Calculated properties

Mo_Ti substitutional defect in amorphous Ti$_{35}$Al$_{15}$N$_{50}$, site average / RPBE on r²SCAN geometries (remark: not checked against measurements; a learned potential made the glass; the electronic state varies in some hops; some hops differ from the host atom's; sites were chosen for an easy hop of the host's atom) / Q − Q$_{self}$ for the vacancy hop, with Ti as the self-diffusing atom (barrier difference less binding) 0.28 eV